When InTa₃O₉(001) in No. 11 is calculated with r2SCAN+rVV10, the γ_surf is 1.40 J/m². We ran r2SCAN on the (001) surface of CaMnPF in P4/nmm (remark: may be polar) and found that its γ_surf is 1.10 J/m². We ran r2SCAN on Ba₂VN₃(010) in No. 64 and found that its γ_surf is 0.50 J/m². We ran r2SCAN on Sc₂CoGa₈(113) in No. 123 (non-spin-polarized) and found that its γ_surf is 1.14 J/m². When antiperovskite Sr₃GeO(121) in No. 62 is calculated with r2SCAN, the γ_surf is 0.69 J/m². When PbAlIO₆(0001) in No. 149 is calculated with r2SCAN+rVV10 (remark: may be polar), the γ_surf is 1.54 J/m². When Sc₄MgIn₃(221) in No. 51 is calculated with r2SCAN, the γ_surf is 1.13 J/m². When LiCrP₂O₇(201̄) in No. 5 is calculated with r2SCAN+U (remark: may be polar), the γ_surf is 1.42 J/m². We ran r2SCAN on ThRhCd₂(311) in No. 225 (remark: perhaps lowered by a distortion) and found that its γ_surf is 0.39 J/m². We ran r2SCAN on β-USi₂(112̄0) in No. 191 and found that its γ_surf is 1.16 J/m². When ordered Mg₀.₂₅Zn₀.₇₅Se(210) in No. 215 is calculated with r2SCAN+rVV10, the γ_surf is 0.73 J/m². When TbDy₂Ru(010) in No. 62 is calculated with r2SCAN, the γ_surf is 1.07 J/m². When Ga₇Te₁₀(213̄1) in No. 155 is calculated with r2SCAN+rVV10 (remark: perhaps lowered by a distortion), the γ_surf is 0.49 J/m². We ran r2SCAN on CaPdZn(100) in No. 62 and found that its γ_surf is 1.04 J/m². We ran r2SCAN+rVV10 on a (001) slab of alumotantite (AlTaO₄) and found that its γ_surf is 1.60 J/m². We ran r2SCAN on G-phase Nb₆Co₁₆Ge₇(111) and found that its γ_surf is 2.28 J/m². We ran r2SCAN+rVV10 on n = 2 Ruddlesden–Popper Sr₃Ti₂O₇(001) and found that its γ_surf is 0.89 J/m². When LuBeGe(101̄2) in No. 187 is calculated with r2SCAN, the γ_surf is 1.84 J/m². We ran r2SCAN on CeV₂O₅(041) in No. 63 and found that its γ_surf is 0.95 J/m². When the (112) surface of Ag2BeSnS4 in I-42m is calculated with r2SCAN+rVV10 (remark: may be polar), the γ_surf is 0.62 J/m². When Rh₂TeO₆(103) in No. 136 is calculated with r2SCAN+U, the γ_surf is 1.39 J/m². We ran r2SCAN on the (111) surface of ScNi2Ge in Fm-3m (no spin) and found that its γ_surf is 1.49 J/m². We ran r2SCAN+rVV10 on Cs₂HgAsI₆(100) in No. 225 and found that its γ_surf is 0.22 J/m². We ran r2SCAN+rVV10 on Cu₂ZnSiTe₂S₂(001) in No. 5 and found that its γ_surf is 0.60 J/m². We ran r2SCAN+rVV10 on the (001) surface of BiRhTe in Pca21 and found that its γ_surf is 1.01 J/m². When YPt₇Al₂(118) in No. 139 is calculated with r2SCAN+rVV10, the γ_surf is 2.01 J/m². We ran r2SCAN+rVV10 on Cs₂S₃(001) in No. 36 and found that its γ_surf is 0.25 J/m². We ran r2SCAN on CaGe(BO₃)₂(101̄4) in No. 148 and found that its γ_surf is 0.81 J/m². We ran r2SCAN+rVV10 on Na₃PO₄(010) in No. 31 and found that its γ_surf is 0.55 J/m². When the (110) surface of Ag2ZnGeTeS3 in Cm is calculated with r2SCAN, the γ_surf is 0.37 J/m². When Cd₃BeS₄(100) in No. 31 is calculated with r2SCAN+rVV10, the γ_surf is 0.58 J/m². We ran r2SCAN+rVV10 on the (210) surface of Mg2GaSbN4 in Pc (remark: may be polar) and found that its γ_surf is 2.02 J/m².